First-principles data

Crystal  Space group  Method  Result
Rb-Zn-Sn compound RbZnSn₃  No. 63  r2SCAN+rVV10  atomic volume 28.6 Å3/atom
Sc-Hf-Zr compound ScHf₃Zr₂  No. 189  r²SCAN  calculated E_g 0.00 eV